PBEsol gives a film, in (001) orientation, of CuAuSn (about 13 Å thick ({001} on the underlying tetragonal axes), with Pb for the outermost Sn) an average nearest-neighbor distance of 2.703 Å, a distance between the outermost atomic planes of 11.09 Å and a shortest interatomic distance between a substituted site and the remainder of the film of 2.972 Å.

PBEsol gives HfWTe8 [P422, No. 89] (remark: without LO-TO splitting) an ω_max(Γ) of 180 1/cm.

PBEsol predicts that a (10-10)-oriented Pb6S5Se surface [P-3m1, No. 164] (10.9 Å film) has a surface energy of 0.46 J/m^2.

PBEsol predicts that a (11-20)-oriented Ge6SiC surface [P3m1, No. 156] (3.8 Å film) has an average nearest-neighbor distance of 2.186 Å, a film thickness measured between the outermost atomic centers of 2.748 Å and a shortest nearest-neighbor distance of 1.879 Å.

MEAM (force field) predicts that Fe3Co2Ni [P4/mmm, No. 123] (remark: without LO-TO splitting) has an ω_max(Γ) of 282 1/cm.

PBEsol gives the (100) facet of Ba-122 (barium iron arsenide) (7.8 Å film) (remark: doubtful) an average nearest-neighbor distance of 2.458 Å, a film thickness measured between the outermost atomic centers of 5.553 Å and a shortest nearest-neighbor distance of 2.222 Å.

PBEsol predicts that B_Si in Mg2TiSiO6 [R3, No. 146] (1 in 4) has a cell parameter a of 4.943 Å, a cell length c of 13.42 Å, a mean dopant-site bond length (CN = 6) of 2.133 Å and a change in cell volume per atom of 1.929 %.

LDA predicts that Sn_Hf in hafnium(III) nitride [Fm-3m, No. 225] (1 in 16) has an electronic DOS in a window of about ±0.4 eV centered on the Fermi energy of 0.292 states/eV per atom.